Calculated properties

With HSE06+D3(BJ), we obtain for I substituting for S (next to 1 Hf and 2 Sn) in HfSn3S2Se6 (space group Pm) (1 in 4) a calculated gap between filled and empty levels of 0.000 eV.
Calculations on Pd at the Mo position in tetragonal strontium molybdate (substituted fraction x = 1/4) with DFT (r2SCAN) (remark: doubtful) yield a calculated widest gap near the Fermi level of 2.045 eV.
With DFT (LDA), we obtain for a 2D sheet of Br6Li2Re (space group P-31m) (thickness of 2 layers) (remark: not the ground state) a calculated band gap of 0.5 eV.
With DD-r2SCANH, we obtain for Cu at the Zn position (4-fold site) in LaN3Zn3 (space group P63/mmc) (substituted fraction x = 1/18) (remark: doubtful) a net spin moment of the cell of 0.000 μB and a largest spin moment on one atom of 0.075 μB.
With DFT (r2SCAN), we obtain for La4Pt3Zn (space group Pmm2) a lattice constant a of 4.018 Å, a lattice constant b of 4.566 Å and a lattice constant c of 11.27 Å.
Calculations on the (11-20) AuBaGa2 surface (space group R-3m) (8.8 Å slab) with DFT (r2SCAN) yield a mean distance to the nearest neighbour of 2.788 Å, a distance between the film's outermost nuclei of 7.162 Å and a shortest distance between two atoms of 2.576 Å.
With DFT (r2SCAN), we obtain for vanadium at the Hf position in Fe4HfPt (space group F-43m) (substituted fraction x = 1/4) (remark: doubtful) a density of states within about 0.4 eV of the Fermi level of 0.701 states/eV per atom, a spin polarisation near the Fermi level of -54.74 %, a net spin moment of the cell of 37.19 μB and a largest spin moment on one atom of 2.604 μB.
With TASK, we obtain for a neutral vacancy on the Hf sublattice (site 1 of 3) in Al2C2Hf3Ta (space group P3m1) (cell size N_atoms = 32) a density of states within about 0.4 eV of the Fermi level of 0.283 states/eV per atom.
With r2SCAN+SOC, we obtain for a neutral In-on-Sb antisite (4-fold site) in Ca2InPd4Sb3 (space group P-4m2) (30-atom simulation cell, with respect to the elemental phases) (remark: doubtful: it includes the strain energy of another functional's geometry) a defect formation energy of -0.1 eV.
With SG4, we obtain for the (11-20) Ag4AlCu3 surface (space group R3m) (7.0 Å slab) (remark: doubtful: it includes the strain energy of another functional's geometry) a surface energy of 1.3 J/m2.
Calculations on Ge5S2SeTe2 (space group Cm) with DFT-PBEsol yield a volume of 23 Å³/atom.
Calculations on Se substituting for S (site 1 of 2) in Y4CS3 (space group I4/mmm) (1 in 12) with PET-MAD-S 1.6 (machine-learned potential) yield a substitution energy of 0.7 eV.
With SevenNet-l3i5 (machine-learned potential), we obtain for CaRh2GaSi (space group I4mm) a shear modulus (Hill average) of 36.62 GPa, a Young's modulus (Hill average) of 98.65 GPa, an elastic constant C11 of 164.1 GPa, an elastic constant C12 of 84.42 GPa, an elastic constant C13 of 84.78 GPa and an elastic constant C33 of 135.9 GPa.
Calculations on the (100) Be4CdTe5 surface (space group I-4m2) (4.1 Å slab) with DFT-PBEsol yield an electron affinity of 3.0 eV.
With hybrid DFT (HSE06), we obtain for the (010) BrF3K2Pd surface (space group Amm2) (9.9 Å slab) a surface energy of 0.3 J/m2.
Calculations on NiPtRu2 (space group R3m) with SOGGA yield a calculated band gap of 0.0 eV.